DFT results

When the reaction Ni(acac)* → Ni(CH3C(O)CHC(CH2)O)* + H* on Si-terminated NiSi2(111) (acac: acetylacetonate) is calculated with optB88-vdW//rev-vdW-DF2 (remark: this method puts whole depositions too far uphill), the reaction energy relative to isolated adsorbed species, without coadsorbate interactions is -0.08 eV. We ran rev-vdW-DF2//r2SCAN+rVV10 on Mo(CO)6 adsorbed on bare Mo(110) surface (1.12 nm² supercell) (remark: this method missed its lab check on desorption; the adsorbed molecule has a nearly broken bond) and found that its energy of molecular adsorption, with negative values meaning bound is -4.77 eV. When Ge (Fd-3m) with N on 1.85% of the Ge sites (8.1×10²⁰ cm⁻³) (periodic array of neutral dopants, at the undoped r2SCAN lattice, no spin-orbit coupling, conduction band edge taken at L) is calculated with TASK on r2SCAN geometries (remark: not checked against measurements), the calculated mean energy of the in-gap impurity band above the valence band maximum is 0.29 eV, the calculated onset of the in-gap impurity band (VBM set to zero) is -0.23 eV, the calculated upper edge of the dopant-induced band in the gap with respect to the valence-band maximum is 0.81 eV, the proportion of in-gap impurity band states occupied by electrons is 50 %, the fraction of the in-gap impurity band localized on N is 13 % and the contribution of the atoms neighboring N to the in-gap impurity band is 30 %. We ran r2SCAN + spin-orbit coupling + Boltzmann transport with a constant relaxation time on CaSn [Cmcm] (r2SCAN structure, axes c < a < b) (remark: the same calculation in r2SCAN missed its lab check on Hall coefficients for a constant mean free path; a component's sign depends on the scattering that is assumed) and found that its low-field ordinary Hall constant at 295 K for a field applied along the a direction (positive if hole-like) is -8.29 ×10⁻¹⁰ m³/C, its ordinary low-field Hall coefficient RH for B ∥ b at 295 K (negative for electrons) is 7.65 ×10⁻¹⁰ m³/C, its 295 K low-field ordinary Hall coefficient (B along c, electrons negative, holes positive) is 0.731 ×10⁻¹⁰ m³/C and its ordinary ⟨RH⟩ (295 K, B → 0, orientation average) is 0.032 ×10⁻¹⁰ m³/C. When gaseous RhCp(C2H4)⁺ (doublet, cation of: (cyclopentadienyl)(ethylene)rhodium) is calculated with ωB97X-D3(BJ), the Hirshfeld charge on Rh is 0.50 e, the Hirshfeld (stockholder) charge of coordinated cyclopentadienyl is 0.35 e, the Hirshfeld charge on the C2H4 ligand is 0.16 e, the net Hirshfeld spin population at the Rh site is 0.63, the Hirshfeld spin population ρs(Cp) is 0.27 and the Hirshfeld spin population on the ethylene ligand is 0.11. We ran BEEF-vdW on rescaled rev-vdW-DF2 geometries on F in place of one Ni atom 4.3 Å below the Al-terminated NiAl(100) surface (F relaxes off the site) (remark: the same calculation in rev-vdW-DF2 missed its lab check on pure metals; the clean slab may be magnetic) and found that its E_sub (F from HF(g) − ½ H2(g), Ni to FM bulk Ni) is 1.69 eV. We ran transition-state theory on r2SCAN+rVV10 on the reaction [CH3O]* + Mo(PhEt)2 → [CH3O]Mo(PhEt)* + PhEt (Mo(PhEt)2 = bis(ethylbenzene)molybdenum) at a full inhibitor layer of trimethoxy(propyl)silane (bound by Si(nPr)(OMe)3 → SiC5H13O2* + CH3O*; 1.7 per nm²) on clean TiN(100) (1.78 nm² supercell, gas pressure 10 Pa) (remark: not checked against measurements; no saddle was found; the products lie above the transition state; with estimated vibrations) and found that its log10 of the reaction probability per surface collision at 250 °C is -17.2. We ran DD-r2SCAN on interstitial H next to interstitial O in beta-Si3N4 [P63/m] (net spin 1 μB at charge 0 and 0 μB at charge -1, in a metastable form at charge -1) (remark: one charge is never the lowest (negative U)) and found that its (0/-) thermodynamic transition level above the valence band edge is 1.90 eV and its (0/-) thermodynamic transition level below the conduction band edge is 5.05 eV. When HfCl4 adsorbed on a full inhibitor layer of butylphosphonic acid (bound by BuPO3H2 + OH* → PC4H10O3* + H2O; 4.5 per nm²), less one molecule per cell, on monoclinic ZrO2(-111), hydroxylated (4.5 bridging OH per nm²) (1.33 nm² supercell) is calculated with r2SCAN+rVV10 (remark: not checked against measurements; a better pose may have been missed; includes a rearrangement of the surface; the reference layer relaxed to a lower form), the energy of molecular adsorption, with negative values meaning bound is -0.47 eV. When the reaction Si3H8(g) → SiH(SiH3)2* + H* (dissociative adsorption) at two bonded surface atoms (bare Si and bare Si) on otherwise hydrogen-covered silicon (110) surface (1.25 nm² surface cell) is calculated with r2SCAN+rVV10 (remark: not checked against measurements), the adsorption energy before reaction (negative if bound) is -0.62 eV and the E_rxn (product vs. separated reactants) is -2.58 eV. We ran transition-state theory on optB88-vdW//r2SCAN+rVV10 on the reaction O-H* + MoO2Cl2 → O-MoO2Cl* + HCl at a full inhibitor layer of butylamine (bound by BuNH2 + OH* → C4H10N* + H2O; 3.6 per nm²), less one molecule per cell, on a-Al2O3 (7.2 OH/nm²) (1.11 nm² supercell, gas pressure 10 Pa) (remark: not checked against measurements; an unconfirmed saddle; one patch of a glass that a learned potential made; the separated products may be too high; the slab has a lower form; with estimated vibrations) and found that its common logarithm of the net per-site reaction rate in s⁻¹ at 250 °C, competition from other reactions ignored is 4.1, its common logarithm of the net per-site reaction rate in s⁻¹ at 400 °C, competition from other reactions ignored is 3.4 and its common logarithm of the net per-site reaction rate in s⁻¹ at 550 °C, competition from other reactions ignored is 2.7. When a surface O atom (bonded to 3 In; 0.4 Å below the surface's top heavy atom; one of 3 alike) of bare bixbyite In2O3(111) is calculated with HSE06 ΔSCF on r2SCAN+rVV10 geometries, the O 1s CEBE (vs. vacuum, calibrated to one measured line) is 534.45 eV and the ΔEB(O 1s) relative to the substrate line is -0.45 eV. We ran r2SCAN+rVV10 on Ga on Se's site in free-standing monolayer 2H-MoSe2 (remark: such values missed their lab check) and found that its (+/0) thermodynamic transition level above the valence band edge is 0.13 eV, its (+/0) thermodynamic transition level below the conduction band edge is 1.44 eV, its vacuum-aligned ε(+1/0) is -5.45 eV, its (0/-) thermodynamic transition level above the valence band edge is 0.90 eV, its (0/-) thermodynamic transition level below the conduction band edge is 0.67 eV and its vacuum-aligned ε(0/-1) is -4.68 eV. We ran PBEsol on r2SCAN+rVV10 geometries on oxygen-deficient Al-doped rutile TiO2 (2 Ti-site Al and 1 O vacancy in 16 f.u.) (lowest arrangement found, (100) film at 0% biaxial strain, space group Fmm2, the ideal rutile cell's axes) (remark: not checked against measurements; functionals give different space groups) and found that its mean Z*aa(Al) is 3.92 e, its mean aluminum dynamical effective charge along the b axis is 3.92 e, its site-averaged BEC of Al along c is 3.47 e, its mean Z*aa(Ti) is 5.50 e, its mean titanium dynamical effective charge along the b axis is 5.50 e and its site-averaged BEC of Ti along c is 7.13 e. When Ca on a lattice site (CaC) in cubic C [Fd-3m, no. 227] (charge state -2, free-carrier scattering neglected) is calculated with r2SCAN + T-matrix and Boltzmann transport (remark: this method missed its lab check on dopants that give free carriers; rough, as it's largely extrapolated to long waves), the kL (300 K, defect conc. 1e21 cm⁻³) is 103 W/m-K. We ran r2SCAN on r2SCAN+rVV10 geometries on a C atom (bonded to 3 F and C) of intact adsorbed CF3COOH on pristine Cu(111) (adsorption density 1.14 nm⁻²) (remark: a charge-transfer final state, so the main line may lie higher) and found that its net Bader charge of the core-ionized carbon atom, core-hole charge included is 0.86 e and its increase in the adsorbate's Bader electron population with the core hole (an overestimate of the charge transfer) is 0.76. When the reaction CHO2* + H2O → HCOOH + OH* at a full inhibitor layer of HCOOH (bound by HCOOH → CHO2* + ½ H2; 7.6 per nm²) on bare Ru(0001) surface (1.57 nm² supercell) is calculated with rev-vdW-DF2//r2SCAN+rVV10 (remark: r2SCAN+rVV10 missed its lab check on layers' densities and losses), the activation barrier from the adsorbed state is 1.81 eV and the transition-state energy referenced to the reactants at infinite separation is 0.97 eV. We ran ωB97M-V//ωB97X-D3(BJ) on the gas-phase dissociative ionization e⁻ + Co(OMe)2 → Co(OMe) + OCH3⁺ (rearranged) + 2 e⁻ (remark: not checked against measurements; a ground state's spin is unsure; spin-contaminated) and found that its thermochemical reaction threshold ΔE(0 K) is 10.96 eV. When I atom elimination from SiFClBrI upon gas-phase electron capture to leave the SiFClBr⁻ anion is calculated with B2GP-PLYP-D3(BJ)//ωB97X-D3(BJ) (remark: not checked against measurements), the thermochemical reaction threshold ΔE(0 K) is 0.31 eV. When S-doped Σ11 (113)[1-10] symmetric tilt grain boundary in fcc Ir (areal solute density 1/0.86 nm⁻²) is calculated with DFT-PBEsol (remark: the same calculation in r2SCAN missed its lab check), the minimum segregation energy over all sites, relative to a substitutional site in bulk Ir (negative if bound) is -0.88 eV. We ran HSE06 ΔSCF on r2SCAN+rVV10 geometries on a C atom (in C2H6ClSi; bonded to 3 H and Si; one of 2 alike) of reacted SiMe3Cl (split into C2H6ClSi (on Ga and N) and CH3 (on Ga)) on clean GaN(10-10) (adsorption density 1.01 nm⁻²) (remark: its lab check passed, but had no case like this; other products may be lower) and found that its C 1s XPS peak position on a binding-energy scale zeroed at the adsorbate-free surface's vacuum level and calibrated with one measured line is 289.36 eV. We ran ωB97M-V//r2SCAN+rVV10 on AlMe2Cl adsorbed on hydroxylated wurtzite ZnO(10-10), with 3.0 terminal OH, 3.0 bridging OH and 3.0 H2O per nm² (non-dissociative adsorption, θ = 0.75 nm⁻²) (remark: not checked against measurements; a bond of the surface opens) and found that its adsorption energy relative to half a free dimethylaluminum chloride molecule, [AlMe2Cl]2 is -1.37 eV. We ran PBEsol on rescaled r2SCAN geometries on the C_i–C_i defect pair in cubic Rh [Fm-3m, no. 225] (supercell of 108 sites, d(C–C) = 4.67 Å, no host neighbors in common, CN(C–Rh) = 6 each) (remark: not checked against measurements) and found that its Eb (positive if bound) is -0.031 eV. When an isolated system of one neutral argon atom and one neutral cadmium atom (state: lowest found, energy reference: free atoms) is calculated with scalar-relativistic LDA (remark: not checked against measurements; the basis may hold a barely bound electron too tightly), the V(r = 0.45 Å) is 2084.6 eV.